Computed values

Task: estimate the r2SCAN on r2SCAN+rVV10 geometries result for a surface Hf atom (bonded to 3 O and 3 F, and to S of the adsorbate; 2.7 Å below the adsorbate-free surface's top heavy atom) beside intact adsorbed EtSH on a-HfO2 (6.7 F/nm²) (surface coverage 0.84 nm⁻²) (remark: one small patch, and a learned potential made the glass; the surface is metastable, as it has a lower form).
Answer: Bader atomic charge q(Hf) in the electronic ground state 2.65 e and final-state Bader charge of Hf, including the core-hole charge 2.77 e